Calculated properties

Crystal & Case & Method & Remark & Result \\
\hline
reaction Ir(MeCp)(chd)* → Ir(chd)* + (MeCp)* on Ir(111) & chd: 1,3-cyclohexadiene & RPBE//rev-vdW-DF2 & this method puts whole depositions too far uphill & reaction energy with each species adsorbed separately -2.25 eV \\
amorphous SiO2 with 4.1 OH/nm² & reaction C4H10O3P* + H* → C4H10 + HO3P* at a full inhibitor layer of butylphosphonic acid (bound by BuPO3H2 + OH* → PC4H10O3* + H2O; 3.4 per nm²), 1.45 nm² cell & optB88-vdW//r2SCAN+rVV10 & r2SCAN+rVV10 missed its lab check on layers' densities and losses; one patch of a glass that a learned potential made; other bonds change too; the slab has a lower form & reaction energy with products adsorbed 2.15 eV; reaction energy ΔE, products fully separated 2.86 eV; desorption energy of the gaseous by-product 0.71 eV \\
CHCCHCO(ads) → CCCHCO(ads) + H(ads) on the Ru(10-11) surface & - & rev-vdW-DF2 & not checked against measurements & reaction energy with each species adsorbed separately 0.17 eV \\
Si30C10O55H30 model of organosilicate glass (SiCOH) with a methyl-to-silicon ratio of 1:3 & reaction Si-CH3 + HCl → Si-Cl + CH4 of one molecule with one Si-CH3 bond, at one 1.84 Å bond picked for a low transition state, with the attacked Si bonded to 3 O and 1 C, and the leaving C to 3 H and 1 Si at angles of 111°, 111° and 111° to the bond & r2SCAN on r2SCAN+rVV10 geometries & the same calculation in r2SCAN+rVV10 missed its lab check on reaction energies; the glass is a bond-switching model & ΔE_rxn (vs. free molecule + empty glass, by-product removed to the gas phase, negative = favourable) -1.02 eV \\
SiHCl2(ads) → SiHCl(ads) + Cl(ads) on the Rh(211) surface & - & r2SCAN+rVV10//rev-vdW-DF2 & not checked against measurements; the slab's lower magnetic state isn't used & reaction energy with each species adsorbed separately -1.12 eV \\
reaction Si2H6* → 2 SiH3* on Si-terminated tetragonal MoSi2(112) precovered with 12.1 O per nm² & 1.24 nm² cell & r2SCAN+rVV10//rev-vdW-DF2 & not checked against measurements; the surface itself rearranges; the layer has a lower arrangement that the search missed; may include a further rebuilding of the surface & reaction energy with each species adsorbed separately -0.25 eV \\
reaction cyclo[CH2CH2CH2CHCH]* → cyclo[CH2CH2CHCHCH]* + H* on Al-terminated γ-TiAl(110) & - & optB88-vdW//rev-vdW-DF2 & not checked against measurements & reaction energy with each species adsorbed separately -0.05 eV \\
hydroxylated wurtzite ZnO(0001), with 5.6 bridging OH per nm² & reaction O-H* + O-Sn(NMe2)3* → (O)2Sn(NMe2)2* + HNMe2 (later ligand exchange; following O-H* + Sn(NMe2)4 → O-Sn(NMe2)3* + HNMe2; the grafted Sn is bonded to one O and one OH of the surface), 1.08 nm² cell & rev-vdW-DF2//r2SCAN+rVV10 & not checked against measurements; the polar slab has an unscreened field & E_rxn to fully separated products 0.38 eV; surface reaction energy excluding product desorption -0.40 eV; desorption energy of the gaseous product 0.78 eV \\
the reaction CH2NH* → CH2N* + H* on Si-terminated C49-TiSi2(021) (axes a < c < b) & - & optB88-vdW//rev-vdW-DF2 & not checked against measurements; the surface itself rearranges & reaction energy with each species adsorbed separately -0.24 eV \\
Ti(0001) with 0.8 Cl per nm² on its terrace & etch step *TiCl2 + *Cl → TiCl3(g) (the Ti is an adatom, and takes Cl from the terrace), 1.19 nm² cell & RPBE//r2SCAN+rVV10 & not checked against measurements; its electronic state is in doubt; other bonds change too; r2SCAN+rVV10's magnetism here may be an artefact; the open-shell product is less sure & ΔE to the separated products 3.61 eV; product desorption energy 3.44 eV; desorption energy of the gaseous product relative to its most stable adsorbed state found 3.36 eV \\
the reaction CHCHCHCHCO* → CCHCHCHCO* + H* on Co(0001) & - & rev-vdW-DF2 & not checked against measurements & reaction energy with each species adsorbed separately -0.11 eV \\
amorphous AlN & reaction Al-N + H2 → Al-H + H-N of one molecule with one Al-N bond, at one 1.79 Å bond picked for a low product, with the attacked Al bonded to 4 N, and the leaving N to 3 Al at angles of 107° and 136° to the bond & PBE0-D3(BJ) on r2SCAN+rVV10 geometries & the same calculation in r2SCAN+rVV10 missed its lab check on reaction energies; a learned potential made the glass; other bonds change too; the search is unsure in glasses with a metal; the attacked bond doesn't fully break & ΔEr with respect to the isolated gas molecule and the empty glass host (exothermic if < 0) -1.20 eV \\
the reaction AlH3Br* → AlH2Br* + H* on Al-terminated Al3Ta(110) & - & rev-vdW-DF2 & this method puts whole depositions too far uphill & reaction energy with each species adsorbed separately 0.14 eV \\
hydrogen transfer from adsorbed SiH2 to the Si-terminated TiSi(210) surface (b < c < a setting) to form adsorbed SiH & - & RPBE//rev-vdW-DF2 & not checked against measurements & reaction energy with each species adsorbed separately 0.34 eV \\
amorphous SiOCN with 11% H (modelled as Si40O40N18C10H14) & reaction Si-C + HF → Si-F + H-C of one molecule with one Si-C bond, at one 1.84 Å bond picked as typical, with the attacked Si bonded to 1 O and 3 C, and the leaving C to 2 H and 2 Si at angles of 105°, 109° and 114° to the bond & r2SCAN+rVV10 & this method missed its lab check on reaction energies; the glass is a bond-switching model & ΔEr with respect to the isolated gas molecule and the empty glass host (exothermic if < 0) -0.78 eV \\
reaction Al(MeCp)Cl* → AlCl* + (MeCp)* on Al/Sc-terminated Al3Sc(111) & - & RPBE//rev-vdW-DF2 & this method puts whole depositions too far uphill & reaction energy with each species adsorbed separately -0.58 eV \\
Cu(111) (clean surface) & reaction [C4H9S]* + TaCl5 → Cl* + [C4H9S]TaCl4 at a full inhibitor layer of butanethiol (bound by BuSH → C4H9S* + ½ H2; 6.1 per nm²), less one molecule per cell,, 1.48 nm² cell & r2SCAN+rVV10 & not checked against measurements & net reaction energy with reactants and products at infinite separation 0.27 eV \\
4H-SiC(0001), with one OH on each top Si atom & reaction O-H* + RuO4 → O-RuO3(OH)*, 0.98 nm² cell & HSE06-D3(BJ)//r2SCAN+rVV10 & not checked against measurements; on the hexagonally stacked one of this polytype's two terraces; the path was followed in a higher electronic state & energy of the adsorbed products relative to the separated reactants 1.06 eV \\
WCl* + H* -> W* + HCl* on tungsten(110) & - & rev-vdW-DF2 & this method puts whole depositions too far uphill & reaction energy with each species adsorbed separately 2.34 eV \\
H-covered Si(001)-(2×1) with unrebonded SB step edges, apart from the reacting sites & reaction Cl* + H* → HCl(g) (recombinative desorption) at two neighbouring atoms of a step's edge (Si-Cl and Si-H), 4.73 nm² cell & rev-vdW-DF2//r2SCAN+rVV10 & not checked against measurements; its electronic state is in doubt & E_rxn to fully separated products 3.07 eV \\
Langmuir–Hinshelwood reaction between Al(CH3CH(CH2)CH3)3* and RhCl(PF3)2* yielding Al(CH3CH(CH2)CH3)3Cl* and Rh(PF3)2* on the Al/Rh-terminated RhAl(110) slab & - & RPBE//rev-vdW-DF2 & this method puts whole depositions too far uphill & reaction energy with each species adsorbed separately -0.85 eV \\
surface reaction Mo(NH2)Br2(ads) → Mo(NH)Br2(ads) + H(ads) on the Mo/N-terminated (001) plane of β-Mo2N & - & rev-vdW-DF2 & this method puts whole depositions too far uphill & reaction energy with each species adsorbed separately -0.04 eV \\
reaction Mo(C6H6)2* + O* → Mo(cyclo[CCHCHCHCHCH])(C6H6)* + OH* on Mo(110) & - & optB88-vdW//rev-vdW-DF2 & this method puts whole depositions too far uphill & reaction energy with each species adsorbed separately -2.32 eV \\
hydroxylated monoclinic ZrO2(-111), with 4.5 bridging OH per nm² & reaction O-H* + MoO2Cl2 → O-MoO2Cl* + HCl at a full inhibitor layer of butanethiol (bound by BuSH + OH* → C4H9S* + H2O; 3.0 per nm²), less one molecule per cell,, 1.33 nm² cell & HSE06-D3(BJ)//r2SCAN+rVV10 & not checked against measurements; the separated products may be too high & net reaction energy with reactants and products at infinite separation -0.76 eV \\